Crystal & Space group & Case & Theory & Remark & Result & observed \\
\hline
AgZn2GaS4 & I-42m & - & ensemble Monte Carlo (on r2SCAN's valleys corrected by HSE06) & - & average electron velocity over the first 50 nm at 100 kV/cm 2.34 10⁷ cm/s; v_drift (electrons, F = 100 kV/cm) 1.48 10⁷ cm/s & - \\
Ca3Ag3SiP2 & P-62m & - & DFT (r2SCAN) & - & λep⟨(ħω)²⟩ in r²SCAN, including any correction for spin–orbit coupling 86 meV²; ωln 13.6 meV & - \\
CaY2Ge4O12 (041) & Cmme & - & DFT (r2SCAN) & - & surface formation energy 1.26 J/m² & - \\
Hg2ZnTe2S & Cmc21 & - & r2SCAN+rVV10 & - & lattice thermal conductivity along the a axis at 300 K from the Boltzmann transport equation with r2SCAN 0.56 W/mK; b-axis κl at T = 300 K obtained by solving the BTE with the r²SCAN functional 0.59 W/mK; c-axis lattice thermal conductivity at 300 K from the Boltzmann transport equation with r2SCAN 0.61 W/mK; cutoff MFP giving half of the total lattice thermal conductivity at 300 K by the BTE with the r2SCAN meta-GGA 22.3 nm; isotopically pure average lattice thermal conductivity at 300 K (r2SCAN, BTE) 0.59 W/mK; four-phonon scattering rate of heat-carrying phonons normalized to their total rate at 300 K (Boltzmann equation, r2SCAN functional) 34.1 % & - \\
BaIn2As2 & P2/m & temperature: 300, bands: hse06, carriers: electrons, doping: 18 & strained cells' stresses (r2SCAN) & - & longitudinal modulus used as AMSET input 84 GPa & - \\
tetragonal Ruddlesden–Popper La-4310 & - & - & r2SCAN, with independent particles & - & 365 nm k value of the film 0.40; index of refraction of the film at 365 nm 2.07 & - \\
Al5As3Se3 & Pmm2 & - & DD-r2SCANH with spin-orbit coupling & - & calculated energy band gap 2.39 eV & - \\
K6PbSe4 & P63mc & - & r2SCAN+rVV10 & - & total magnetic moment per atom 0.00 μB per atom & - \\
K3Ag3As2 & R-3m & temperature: 300 & Boltzmann equation in PET-MAD, on a structure that the potential relaxed and DFT didn't & - & relative weight of the Wigner coherence term in κ_lat at 300 K (BTE with an ML interatomic potential) 20.60 %; 4ph share of the total scattering rate of heat-carrying phonons at 300 K (phonon BTE with an ML potential) 16.8 %; phonon MFP at 50% of cumulative κL at 300 K from the Boltzmann transport equation with an MLIP 6.1 nm; a-axis lattice thermal conductivity at 300 K (BTE, machine-learned potential) 0.66 W/mK; lattice thermal conductivity along the b axis at 300 K from the Boltzmann transport equation with a machine-learning potential 0.66 W/mK; MLIP-based BTE lattice thermal conductivity along c at 300 K 0.58 W/mK & - \\
yttrium digermanate & P41212 & - & DFT (r2SCAN) & - & volumetric mass density 5.00 g/cm3; decomposition energy (negative if stable) 17 meV atom⁻¹; atomization energy per atom 6.07 eV/atom & - \\
PdZn2 & Cmm2 & - & r2SCAN, from the optical spectrum & - & plasma frequency ωp of the free electrons 3.61 eV & - \\
La2Mn2Co15 & R-3m & - & DFT (r2SCAN) & - & volumetric mass density 8.27 g/cm3; decomposition energy (negative if stable) 40 meV atom⁻¹; atomization energy per atom 4.51 eV/atom; density of states at the Fermi level 0.59 per eV per atom & - \\
Cu2ZnSiSe2S2 (100) & C2 & - & DFT (r2SCAN) & - & surface formation energy 0.43 J/m² & - \\
Heusler Pd2MnIn & - & - & DFT (r2SCAN) & - & incompressibility 138 GPa & - \\
La4Ti3O12 & R-3 & (0001) surface & DFT (r2SCAN) & - & valence band maximum below the vacuum level 5.50 eV & - \\
Mg5Rh6Ge (100) & Immm & - & DFT (r2SCAN) & - & surface formation energy 1.72 J/m² & - \\
B3 beryllium selenide & - & - & DD-RSH-CAM with spin-orbit coupling & - & calculated energy by which the lowest direct gap exceeds the band gap with the DD-RSH-CAM functional 1.95 eV & - \\
Sc6Ni5 & Immm & - & DFT (r2SCAN) & - & incompressibility 99 GPa & - \\
geikielite (magnesium metatitanate) & R-3 & - & r2SCANh & - & calculated energy band gap 5.02 eV & band gap 3.7 eV (geikielite) \\
TaNb4C4 & I4/m & - & DFT (r2SCAN) & - & volume 12.3 Å3/atom & - \\
zinc blende GeSi & F-43m & - & r2SCAN+rVV10 & - & calculated energy band gap 0.72 eV & Si0.5Ge0.5 (alloy, amorphous): optical gap 1.45 eV (film, hydrogenated a-Si,Ge:H, about 50 at.% Ge, glow discharge, Tauc plot) \\
Nb3SBr6Cl & Cm & - & r2SCAN+rVV10 & - & volume 24.8 Å3/atom & - \\
Na4CuO3 & Cc & - & r2SCANh & the magnetic order is undecided & maximum magnetic moment on an individual atom 0.62 μ_B; magnetic polarization J 0.10 T; energetic preference for ferromagnetism over the lowest-lying alternative ordering 0.0 meV per magnetic atom & - \\
In2Ti5N3 (01-15) & R-3m & - & DFT (r2SCAN) & - & electron work function 3.81 eV & - \\